{"compound": "inverse trirutile WCr2O6", "space_group": "#136", "method": "r²SCAN+U+rVV10", "net magnetic moment μ [μB per atom]": 0.00}